First-principles data

- orthorhombic MgSiN2 (Pna21), at a pressure of 4 GPa: r²SCAN electron effective mass m* 0.37 m_0
- Ti3Ni3Ge2Si (Imm2), on the lattice of Ti3Pt3Ge2Si: PBEsol (remark: doubtful) electron effective mass m* 1.00 m_0